Computed values

orthorhombic Zr₂SrBaO₆ (Imm2) by MACE-MPA-0 (machine-learned potential) => lowest optical phonon frequency at Γ (imaginary shown as negative) -35.55 1/cm
tetragonal ordered Hf₀.₅Zr₀.₅O₂ (P-4m2), -0.8% biaxial strain in the (001) plane by DFT (PBE) => lowest optical phonon frequency at Γ (imaginary shown as negative) 75.63 1/cm, ε∞ (isotropic average) 5.246, mean long-wavelength refractive index 2.290, birefringence n∥ − n⊥ relative to the optic axis -0.121
Mg2HgSeTe2 (I-4m2) by DFT (PBE) => lowest optical phonon frequency at Γ (imaginary shown as negative) 33.99 1/cm
monoclinic CuAgNaF₄ (Pc) by SevenNet-l3i5 (machine-learned potential) => lowest optical phonon frequency at Γ (imaginary shown as negative) 38.14 1/cm
hexagonal close-packed Ni by DFT (r2SCAN) => lowest optical phonon frequency at Γ (imaginary shown as negative) 111.0 1/cm
tetragonal In₂NAs (P-4m2) by MACE-MPA-0 (machine-learned potential) => lowest optical phonon frequency at Γ (imaginary shown as negative) 68.34 1/cm
tetragonal AuSbS₂ (P4mm), -1.2% uniaxial strain along [110] by PBE+D3(BJ) => lowest optical phonon frequency at Γ (imaginary shown as negative) 58.93 1/cm
Gd2MnCoPb2 (P-4m2) by MACE-MPA-0 (machine-learned potential) => lowest optical phonon frequency at Γ (imaginary shown as negative) 21.51 1/cm
tetragonal Ga₈CuY₂ (P4/mmm) by PET-OMat-S (machine-learned potential) => lowest optical phonon frequency at Γ (imaginary shown as negative) 57.13 1/cm
orthorhombic GeSc₂SeTe₃ (Imm2) by SevenNet-0 (machine-learned potential) => lowest optical phonon frequency at Γ (imaginary shown as negative) -48.99 1/cm
rock-salt HfN (Fm-3m), -2.4% biaxial strain in the (001) plane, other dimensions held by PET-OMat-S (machine-learned potential) => lowest optical phonon frequency at Γ (imaginary shown as negative) 480.5 1/cm
trigonal ordered AlAs₀.₅Sb₀.₅ (P3m1) by DFT (PBEsol) => lowest optical phonon frequency at Γ (imaginary shown as negative) 51.99 1/cm
wurtzite CdSe (P63mc), +1.6% biaxial strain in the (11-20) plane, other dimensions held by bond-order (force field) => lowest optical phonon frequency at Γ (imaginary shown as negative) 56.87 1/cm
cubic WCuO₃ (Pm-3m) by DFT (PBEsol) => lowest optical phonon frequency at Γ (imaginary shown as negative) -78.40 1/cm
Na5Cl4Br (R-3m) by DFT (PBEsol) => lowest optical phonon frequency at Γ (imaginary shown as negative) 46.93 1/cm, ε∞ (isotropic average) 2.651, mean long-wavelength refractive index 1.628, birefringence n∥ − n⊥ relative to the optic axis -0.004
hexagonal TaAl₂ (P6/mmm) by DFT (PBEsol) => lowest optical phonon frequency at Γ (imaginary shown as negative) 111.7 1/cm